DFT results

crystal  space group  system  theory  remark  result
SrIrIn4  #51  crystal structure from r²SCAN, cell edges b, c, a in order of increasing length  LAK + Boltzmann transport with a constant mean free path  the same calculation in r2SCAN missed its lab check  ordinary Hall effect (OHE) coefficient in a weak a-axis magnetic field at 295 K (negative for electrons) 8.35 ×10⁻¹⁰ m³/C; ordinary low-field Hall coefficient R_H for B ∥ b at 295 K (negative for electrons) 5.30 ×10⁻¹⁰ m³/C; ordinary part of the weak-field Hall coefficient at 295 K for H//c (R_H < 0 if electron-like) 9.11 ×10⁻¹⁰ m³/C; low-field ordinary Hall constant at 295 K, averaged over field directions (positive if hole-like) 7.58 ×10⁻¹⁰ m³/C
PdHg  P213  r2SCAN structure  r²SCAN + Boltzmann transport with a constant relaxation time  this method missed its lab check on Hall coefficients for a constant mean free path  295 K ordinary Hall coeff. (low field, − for electrons, + for holes) -0.737 ×10⁻¹⁰ m³/C
HfCuSiAs  #129  r2SCAN lattice parameters and atomic positions  LAK + Boltzmann transport with a constant relaxation time  the same calculation in r2SCAN missed its lab check on Hall coefficients for a constant mean free path; a component's sign depends on the scattering that is assumed; so anisotropic that a polycrystal's value can lie far from the mean  ordinary Hall effect (OHE) coefficient in a weak a-axis magnetic field at 295 K (negative for electrons) -3.58 ×10⁻¹⁰ m³/C; ordinary part of the weak-field Hall coefficient at 295 K for H//c (R_H < 0 if electron-like) 4.42 ×10⁻¹⁰ m³/C; low-field ordinary Hall constant at 295 K, averaged over field directions (positive if hole-like) -0.911 ×10⁻¹⁰ m³/C
Sr2N  R-3m  r2SCAN structure  LAK + Boltzmann transport with a constant mean free path  the same calculation in r2SCAN missed its lab check; without dispersion, so weakly bound layers or chains may lie too far apart; so anisotropic that a polycrystal's value can lie far from the mean  ordinary Hall effect (OHE) coefficient in a weak a-axis magnetic field at 295 K (negative for electrons) -3.24 ×10⁻¹⁰ m³/C; ordinary part of the weak-field Hall coefficient at 295 K for H//c (R_H < 0 if electron-like) -5.42 ×10⁻¹⁰ m³/C; low-field ordinary Hall constant at 295 K, averaged over field directions (positive if hole-like) -3.96 ×10⁻¹⁰ m³/C
Ru3Sn7  Im-3m  r2SCAN structure  r²SCAN + Boltzmann transport with a constant mean free path  this method missed its lab check  295 K ordinary Hall coeff. (low field, − for electrons, + for holes) 10.9 ×10⁻¹⁰ m³/C
LaAuSb  #194  r2SCAN lattice parameters and atomic positions  LAK + Boltzmann transport with a constant mean free path  the same calculation in r2SCAN missed its lab check; without dispersion, so weakly bound layers or chains may lie too far apart; its Fermi surface is small, so slight doping could change this greatly  ordinary Hall effect (OHE) coefficient in a weak a-axis magnetic field at 295 K (negative for electrons) 16.7 ×10⁻¹⁰ m³/C; ordinary part of the weak-field Hall coefficient at 295 K for H//c (R_H < 0 if electron-like) 185 ×10⁻¹⁰ m³/C; low-field ordinary Hall constant at 295 K, averaged over field directions (positive if hole-like) 72.8 ×10⁻¹⁰ m³/C
Zr3Pd4  #148  r2SCAN lattice parameters and atomic positions  HSE06 + Boltzmann transport with a constant mean free path  the same calculation in r2SCAN missed its lab check; a component's sign depends on the scattering that is assumed  ordinary Hall effect (OHE) coefficient in a weak a-axis magnetic field at 295 K (negative for electrons) 4.62 ×10⁻¹⁰ m³/C; ordinary part of the weak-field Hall coefficient at 295 K for H//c (R_H < 0 if electron-like) 3.41 ×10⁻¹⁰ m³/C; low-field ordinary Hall constant at 295 K, averaged over field directions (positive if hole-like) 4.22 ×10⁻¹⁰ m³/C
TaGa3  #139  r2SCAN lattice parameters and atomic positions  r²SCAN + spin-orbit coupling + Boltzmann transport with a constant relaxation time  the same calculation in r2SCAN missed its lab check on Hall coefficients for a constant mean free path; the mean Hall coefficient's sign depends on the scattering that is assumed  ordinary Hall effect (OHE) coefficient in a weak a-axis magnetic field at 295 K (negative for electrons) -35.7 ×10⁻¹⁰ m³/C; ordinary part of the weak-field Hall coefficient at 295 K for H//c (R_H < 0 if electron-like) 54.2 ×10⁻¹⁰ m³/C; low-field ordinary Hall constant at 295 K, averaged over field directions (positive if hole-like) -5.71 ×10⁻¹⁰ m³/C
NiAs-type ScTe  #194  r2SCAN lattice parameters and atomic positions  LAK + Boltzmann transport with a constant mean free path  the same calculation in r2SCAN missed its lab check; without dispersion, so weakly bound layers or chains may lie too far apart; so anisotropic that a polycrystal's value can lie far from the mean  ordinary Hall effect (OHE) coefficient in a weak a-axis magnetic field at 295 K (negative for electrons) -2.51 ×10⁻¹⁰ m³/C; ordinary part of the weak-field Hall coefficient at 295 K for H//c (R_H < 0 if electron-like) 10.3 ×10⁻¹⁰ m³/C; low-field ordinary Hall constant at 295 K, averaged over field directions (positive if hole-like) 1.77 ×10⁻¹⁰ m³/C
Sr2Rh5B4  #69  r2SCAN-optimized geometry with lattice parameters a < b < c  r²SCAN + spin-orbit coupling + Boltzmann transport with a constant mean free path  the same calculation in r2SCAN missed its lab check  ordinary Hall effect (OHE) coefficient in a weak a-axis magnetic field at 295 K (negative for electrons) 2.03 ×10⁻¹⁰ m³/C; ordinary low-field Hall coefficient R_H for B ∥ b at 295 K (negative for electrons) 6.30 ×10⁻¹⁰ m³/C; ordinary part of the weak-field Hall coefficient at 295 K for H//c (R_H < 0 if electron-like) 5.15 ×10⁻¹⁰ m³/C; low-field ordinary Hall constant at 295 K, averaged over field directions (positive if hole-like) 4.49 ×10⁻¹⁰ m³/C
NaHg2  #191  r2SCAN lattice parameters and atomic positions  HSE06 + Boltzmann transport with a constant mean free path  the same calculation in r2SCAN missed its lab check; the lattice has imaginary phonons at 295 K in one or more functionals; a component's sign depends on the scattering that is assumed  ordinary Hall effect (OHE) coefficient in a weak a-axis magnetic field at 295 K (negative for electrons) -0.673 ×10⁻¹⁰ m³/C; ordinary part of the weak-field Hall coefficient at 295 K for H//c (R_H < 0 if electron-like) 1.40 ×10⁻¹⁰ m³/C; low-field ordinary Hall constant at 295 K, averaged over field directions (positive if hole-like) 0.019 ×10⁻¹⁰ m³/C
Ta6Ga5  #194  r2SCAN lattice parameters and atomic positions  PBEsol + Boltzmann transport with a constant relaxation time  the same calculation in r2SCAN missed its lab check on Hall coefficients for a constant mean free path  ordinary Hall effect (OHE) coefficient in a weak a-axis magnetic field at 295 K (negative for electrons) 10.3 ×10⁻¹⁰ m³/C; ordinary part of the weak-field Hall coefficient at 295 K for H//c (R_H < 0 if electron-like) 8.21 ×10⁻¹⁰ m³/C; low-field ordinary Hall constant at 295 K, averaged over field directions (positive if hole-like) 9.60 ×10⁻¹⁰ m³/C
SrNiSn3  #107  r2SCAN lattice parameters and atomic positions  r²SCAN + spin-orbit coupling + Boltzmann transport with a constant relaxation time  the same calculation in r2SCAN missed its lab check on Hall coefficients for a constant mean free path; a component's sign depends on the scattering that is assumed  ordinary Hall effect (OHE) coefficient in a weak a-axis magnetic field at 295 K (negative for electrons) 4.40 ×10⁻¹⁰ m³/C; ordinary part of the weak-field Hall coefficient at 295 K for H//c (R_H < 0 if electron-like) 4.73 ×10⁻¹⁰ m³/C; low-field ordinary Hall constant at 295 K, averaged over field directions (positive if hole-like) 4.51 ×10⁻¹⁰ m³/C
Pt2Al  #51  crystal structure from r²SCAN, cell edges b, c, a in order of increasing length  r²SCAN + spin-orbit coupling + Boltzmann transport with a constant mean free path  the same calculation in r2SCAN missed its lab check; the mean Hall coefficient's sign depends on the scattering that is assumed  ordinary Hall effect (OHE) coefficient in a weak a-axis magnetic field at 295 K (negative for electrons) 10.6 ×10⁻¹⁰ m³/C; ordinary low-field Hall coefficient R_H for B ∥ b at 295 K (negative for electrons) 5.04 ×10⁻¹⁰ m³/C; ordinary part of the weak-field Hall coefficient at 295 K for H//c (R_H < 0 if electron-like) 34.3 ×10⁻¹⁰ m³/C; low-field ordinary Hall constant at 295 K, averaged over field directions (positive if hole-like) 16.6 ×10⁻¹⁰ m³/C
alpha-YC2  -  r2SCAN lattice parameters and atomic positions  r²SCAN + Boltzmann transport with a constant relaxation time  this method missed its lab check on Hall coefficients for a constant mean free path  ordinary Hall effect (OHE) coefficient in a weak a-axis magnetic field at 295 K (negative for electrons) -2.57 ×10⁻¹⁰ m³/C; ordinary part of the weak-field Hall coefficient at 295 K for H//c (R_H < 0 if electron-like) -1.50 ×10⁻¹⁰ m³/C; low-field ordinary Hall constant at 295 K, averaged over field directions (positive if hole-like) -2.21 ×10⁻¹⁰ m³/C
SrRu4Sb12  Im-3  r2SCAN structure  r²SCAN + Boltzmann transport with a constant relaxation time  this method missed its lab check on Hall coefficients for a constant mean free path; may not be converged  295 K ordinary Hall coeff. (low field, − for electrons, + for holes) 1.16 ×10⁻¹⁰ m³/C
Sc5Pt9Si7  P-6  r2SCAN structure  r²SCAN + spin-orbit coupling + Boltzmann transport with a constant relaxation time  the same calculation in r2SCAN missed its lab check on Hall coefficients for a constant mean free path; so anisotropic that a polycrystal's value can lie far from the mean  ordinary Hall effect (OHE) coefficient in a weak a-axis magnetic field at 295 K (negative for electrons) 24.4 ×10⁻¹⁰ m³/C; ordinary part of the weak-field Hall coefficient at 295 K for H//c (R_H < 0 if electron-like) -25.0 ×10⁻¹⁰ m³/C; low-field ordinary Hall constant at 295 K, averaged over field directions (positive if hole-like) 7.91 ×10⁻¹⁰ m³/C
YNi4As2  P42/mnm  r2SCAN structure  r²SCAN + spin-orbit coupling + Boltzmann transport with a constant mean free path  the same calculation in r2SCAN missed its lab check; a component's sign depends on the scattering that is assumed  ordinary Hall effect (OHE) coefficient in a weak a-axis magnetic field at 295 K (negative for electrons) -0.954 ×10⁻¹⁰ m³/C; ordinary part of the weak-field Hall coefficient at 295 K for H//c (R_H < 0 if electron-like) 2.44 ×10⁻¹⁰ m³/C; low-field ordinary Hall constant at 295 K, averaged over field directions (positive if hole-like) 0.177 ×10⁻¹⁰ m³/C
CsCl-type PdIn  -  r2SCAN lattice parameters and atomic positions  HSE06 + Boltzmann transport with a constant mean free path  the same calculation in r2SCAN missed its lab check  295 K ordinary Hall coeff. (low field, − for electrons, + for holes) 0.670 ×10⁻¹⁰ m³/C
ScNi4As2  #136  r2SCAN lattice parameters and atomic positions  LAK + Boltzmann transport with a constant relaxation time  the same calculation in r2SCAN missed its lab check on Hall coefficients for a constant mean free path; the mean Hall coefficient's sign depends on the scattering that is assumed; so anisotropic that a polycrystal's value can lie far from the mean  ordinary Hall effect (OHE) coefficient in a weak a-axis magnetic field at 295 K (negative for electrons) 0.351 ×10⁻¹⁰ m³/C; ordinary part of the weak-field Hall coefficient at 295 K for H//c (R_H < 0 if electron-like) 4.91 ×10⁻¹⁰ m³/C; low-field ordinary Hall constant at 295 K, averaged over field directions (positive if hole-like) 1.87 ×10⁻¹⁰ m³/C
ScRu6P4  #187  r2SCAN lattice parameters and atomic positions  HSE06 + Boltzmann transport with a constant mean free path  the same calculation in r2SCAN missed its lab check; a component's sign depends on the scattering that is assumed; so anisotropic that a polycrystal's value can lie far from the mean  ordinary Hall effect (OHE) coefficient in a weak a-axis magnetic field at 295 K (negative for electrons) -1.22 ×10⁻¹⁰ m³/C; ordinary part of the weak-field Hall coefficient at 295 K for H//c (R_H < 0 if electron-like) 3.98 ×10⁻¹⁰ m³/C; low-field ordinary Hall constant at 295 K, averaged over field directions (positive if hole-like) 0.516 ×10⁻¹⁰ m³/C
Y2CuGe6  #38  after r2SCAN structural relaxation, unit cell with b < a < c  HSE06 + Boltzmann transport with a constant relaxation time  the same calculation in r2SCAN missed its lab check on Hall coefficients for a constant mean free path  ordinary Hall effect (OHE) coefficient in a weak a-axis magnetic field at 295 K (negative for electrons) 3.33 ×10⁻¹⁰ m³/C; ordinary low-field Hall coefficient R_H for B ∥ b at 295 K (negative for electrons) 9.17 ×10⁻¹⁰ m³/C; ordinary part of the weak-field Hall coefficient at 295 K for H//c (R_H < 0 if electron-like) 2.51 ×10⁻¹⁰ m³/C; low-field ordinary Hall constant at 295 K, averaged over field directions (positive if hole-like) 5.00 ×10⁻¹⁰ m³/C
SrAu2Si2  #139  r2SCAN lattice parameters and atomic positions  r²SCAN + Boltzmann transport with a constant relaxation time  this method missed its lab check on Hall coefficients for a constant mean free path  ordinary Hall effect (OHE) coefficient in a weak a-axis magnetic field at 295 K (negative for electrons) 0.337 ×10⁻¹⁰ m³/C; ordinary part of the weak-field Hall coefficient at 295 K for H//c (R_H < 0 if electron-like) -0.606 ×10⁻¹⁰ m³/C; low-field ordinary Hall constant at 295 K, averaged over field directions (positive if hole-like) 0.023 ×10⁻¹⁰ m³/C
ScRuGe  #189  r2SCAN lattice parameters and atomic positions  r²SCAN + Boltzmann transport with a constant relaxation time  this method missed its lab check on Hall coefficients for a constant mean free path; the mean Hall coefficient's sign depends on the scattering that is assumed; so anisotropic that a polycrystal's value can lie far from the mean; numerically unsure, as it hardly conducts in one direction  ordinary Hall effect (OHE) coefficient in a weak a-axis magnetic field at 295 K (negative for electrons) 1.97 ×10⁻¹⁰ m³/C; ordinary part of the weak-field Hall coefficient at 295 K for H//c (R_H < 0 if electron-like) 38.5 ×10⁻¹⁰ m³/C; low-field ordinary Hall constant at 295 K, averaged over field directions (positive if hole-like) 14.1 ×10⁻¹⁰ m³/C